Simulation summary

Calculations on a neutral ruthenium monovacancy (site 2 of 4) in Ti2Ru4PtAl3 (space group R3m) (supercell size: 30 atoms) with r2SCAN+SOC yield a density of states within about 0.4 eV of the Fermi energy of 0.370 states/eV per atom.

With GGA-PBEsol, we obtain for FeCu3Sb4Te4 (space group Pm) (remark: not the ground state) a density of states within about 0.4 eV of the Fermi energy of 0.392 states/eV per atom, a spin polarization P close to the Fermi level of -46.01 %, a modulus of rigidity (Hill average) of 19.02 GPa, an E_Hill of 50.82 GPa, a maximum zone-centre vibrational frequency of the computational cell of 247.3 cm⁻¹ and a maximum site-projected spin moment of 2.294 μ_B.

With vdW-DF2, we obtain for Hf3Sc3Ru4Ni2 (space group I4/mmm) a density of states within about 0.4 eV of the Fermi energy of 0.545 states/eV per atom.

With GGA-PBEsol, we obtain for Si substituting for Ga in La3Ga (space group P63/mmc) (1 in 6) a density of states within about 0.4 eV of the Fermi energy of 1.064 states/eV per atom.

Calculations on a neutral interstitial lithium atom in TiHf2NbO8 (space group Cmmm) (supercell size: 24 atoms) with GGA-PBEsol yield a density of states within about 0.4 eV of the Fermi energy of 0.393 states/eV per atom, a spin polarization P close to the Fermi level of 48.29 %, a cell spin magnetic moment of 2.95 μ_B and a maximum site-projected spin moment of 0.478 μ_B.

With r2SCAN+D3(BJ), we obtain for a neutral selenium-on-tungsten antisite defect (site 2 of 3) in TaW3S5Se3 (space group Cm) (supercell size: 24 atoms) a density of states within about 0.4 eV of the Fermi energy of 0.161 states/eV per atom.

Calculations on YCuP (space group I4_1md) with r²SCAN yield a density of states within about 0.4 eV of the Fermi energy of 0.378 states/eV per atom.

Calculations on SrMg8Zn4 (space group C2/m) with GGA-PBEsol (remark: doubtful) yield a density of states within about 0.4 eV of the Fermi energy of 0.386 states/eV per atom.